Calculated properties

Compound, Space group, Case, Theory, Remark, E_form [eV]
Mg₂BiSb₃O₁₂, "Cmm2, orthorhombic", "neutral V_Mg (site 1 of 2), 36-atom supercell, referenced to the pure elements", DFT-LDA, doubtful: it includes the strain energy of another functional's geometry, 10.60
ordered WSe₁.₇₅Te₀.₂₅, "P3m1, trigonal", "neutral V_W (site 3 of 4), 36-atom supercell, referenced to the pure elements", PBE+D3(BJ), -, 3.46
SnSiO4, I41/amd, "neutral Sn vacancy, 36-atom cell, from the pure elements", r2SCAN meta-GGA, doubtful: it includes the strain energy of another functional's geometry, 12.28
ordered Hf₀.₇₅Zr₀.₂₅O₂, "Amm2, orthorhombic", "neutral V_O (site 1 of 6), 24-atom supercell, referenced to the pure elements", MACE-MPA-0+D3(BJ) (machine-learned potential), -, 6.01